Calculated properties

crystal & symmetry & case & method & remark & result \\
\hline
4H-SiC & P63mc & Cl on C's site next to Ga on Si's site, 4H polytype, charge +1, spin 1/2, on the hexagonal site of C and the hexagonal site of Si, about Cs symmetry & DD-PBE0 on HSE06 geometries & - & net spin on all the C atoms 0.29 electrons; net spin on all the Cl atoms 0.02 electrons; net spin on all the Ga atoms 0.00 electrons; net spin on all the Si atoms 0.69 electrons \\
monoclinic ZrO₂ & - & C_O-Hf_Zr associate, net charge -1, electron spin 1/2, host O site with 4 bonds to Zr averaging 2.21 Å, symmetry close to C1 & PBEsol on HSE06 geometries & this charge is never the stable one & net spin on all the C atoms 0.64 electrons; net spin on all the Hf atoms 0.00 electrons; net spin on all the O atoms 0.23 electrons; net spin on all the Zr atoms 0.13 electrons \\
cubic C & Fd3̄m & Sn_C-V_C associate, +1 charge state, S = 1/2, approximate C2h symmetry & PBEsol on HSE06 geometries & not a gapped ground state in this method & net spin on all the C atoms 0.98 electrons; net spin on all the Sn atoms 0.02 electrons \\
diamond-cubic Ge & Fd3̄m & C_Ge-N_Ge associate, defect charge -2, spin quantum number S = 1/2, quasi-C1 symmetry, lattice fixed at experiment & r2SCAN on HSE06 geometries & probably depends on the cell's size & net spin on all the C atoms 0.00 electrons; net spin on all the Ge atoms 1.00 electrons; net spin on all the N atoms 0.00 electrons \\